Simulation summary

DFT-r2SCAN gives ZnSc5Se4 (I4/m) a plasma frequency of 2.61 eV, a root-mean-square Fermi velocity of 3.99 ×10⁵ m/s, an interconnect figure of merit ρλ of 30.4 ×10⁻¹⁶ Ω m², a minimum unscreened plasma frequency of 2.51 eV, a maximum Drude plasma frequency of 2.80 eV and a ρλ along the most favorable axis of 24.7 ×10⁻¹⁶ Ω m².
DFT-r2SCAN gives NiSnTe (#31) a plasma frequency of 3.21 eV, a root-mean-square Fermi velocity of 4.81 ×10⁵ m/s, an interconnect figure of merit ρλ of 24.4 ×10⁻¹⁶ Ω m², a minimum unscreened plasma frequency of 2.88 eV, a maximum Drude plasma frequency of 3.74 eV and a ρλ along the most favorable axis of 20.1 ×10⁻¹⁶ Ω m².
DFT-r2SCAN predicts that GdZnGa (#194) has a plasma frequency of 4.09 eV, a root-mean-square Fermi velocity of 4.91 ×10⁵ m/s, an interconnect figure of merit ρλ of 16.0 ×10⁻¹⁶ Ω m², a minimum unscreened plasma frequency of 3.75 eV, a maximum Drude plasma frequency of 4.68 eV and a ρλ along the most favorable axis of 11.5 ×10⁻¹⁶ Ω m².
DFT-r2SCAN predicts that Na2TlIn6 (#166) has a plasma frequency of 4.89 eV, a root-mean-square Fermi velocity of 8.14 ×10⁵ m/s, an interconnect figure of merit ρλ of 17.9 ×10⁻¹⁶ Ω m², a minimum unscreened plasma frequency of 4.39 eV, a maximum Drude plasma frequency of 5.74 eV and a ρλ along the most favorable axis of 14.2 ×10⁻¹⁶ Ω m².
DFT-r2SCAN predicts that Sc2NbRh5 (#55) has a plasma frequency of 3.25 eV, a root-mean-square Fermi velocity of 3.53 ×10⁵ m/s, an interconnect figure of merit ρλ of 17.7 ×10⁻¹⁶ Ω m², a minimum unscreened plasma frequency of 2.80 eV, a maximum Drude plasma frequency of 3.50 eV and a ρλ along the most favorable axis of 15.5 ×10⁻¹⁶ Ω m².
r2SCAN+rVV10 gives AgSn2Bi (#123) a plasma frequency of 8.25 eV, a root-mean-square Fermi velocity of 11.0 ×10⁵ m/s, an interconnect figure of merit ρλ of 8.54 ×10⁻¹⁶ Ω m², a minimum unscreened plasma frequency of 6.91 eV, a maximum Drude plasma frequency of 8.84 eV and a ρλ along the most favorable axis of 7.67 ×10⁻¹⁶ Ω m².
r2SCAN+rVV10 predicts that CrTaTe4 (C2/m) has a plasma frequency of 1.55 eV, a root-mean-square Fermi velocity of 4.74 ×10⁵ m/s, an interconnect figure of merit ρλ of 105 ×10⁻¹⁶ Ω m², a minimum unscreened plasma frequency of 0.23 eV, a maximum Drude plasma frequency of 2.25 eV and a ρλ along the most favorable axis of 52.8 ×10⁻¹⁶ Ω m².
r2SCAN+rVV10 gives LaSn3S6 (#11) a plasma frequency of 1.40 eV, a root-mean-square Fermi velocity of 2.11 ×10⁵ m/s, an interconnect figure of merit ρλ of 58.6 ×10⁻¹⁶ Ω m², a minimum unscreened plasma frequency of 0.92 eV, a maximum Drude plasma frequency of 1.75 eV and a ρλ along the most favorable axis of 41.3 ×10⁻¹⁶ Ω m².
r2SCAN+rVV10 gives K3Po2S (#189) a plasma frequency of 3.59 eV, a root-mean-square Fermi velocity of 6.42 ×10⁵ m/s, an interconnect figure of merit ρλ of 44.3 ×10⁻¹⁶ Ω m², a minimum unscreened plasma frequency of 0.38 eV, a maximum Drude plasma frequency of 6.20 eV and a ρλ along the most favorable axis of 15.7 ×10⁻¹⁶ Ω m².
DFT-r2SCAN predicts that Y2HfPt2 (#127) has a plasma frequency of 3.19 eV, a root-mean-square Fermi velocity of 3.32 ×10⁵ m/s, an interconnect figure of merit ρλ of 18.0 ×10⁻¹⁶ Ω m², a minimum unscreened plasma frequency of 3.02 eV, a maximum Drude plasma frequency of 3.27 eV and a ρλ along the most favorable axis of 17.9 ×10⁻¹⁶ Ω m².
DFT-r2SCAN predicts that SrYPt4Si4 (#99) has a plasma frequency of 4.67 eV, a root-mean-square Fermi velocity of 5.96 ×10⁵ m/s, an interconnect figure of merit ρλ of 13.9 ×10⁻¹⁶ Ω m², a minimum unscreened plasma frequency of 2.04 eV, a maximum Drude plasma frequency of 5.54 eV and a ρλ along the most favorable axis of 9.93 ×10⁻¹⁶ Ω m².
DFT-r2SCAN gives Sr2NiZnGa2 (#72) a plasma frequency of 3.08 eV, a root-mean-square Fermi velocity of 3.63 ×10⁵ m/s, an interconnect figure of merit ρλ of 20.6 ×10⁻¹⁶ Ω m², a minimum unscreened plasma frequency of 2.13 eV, a maximum Drude plasma frequency of 3.51 eV and a ρλ along the most favorable axis of 16.0 ×10⁻¹⁶ Ω m².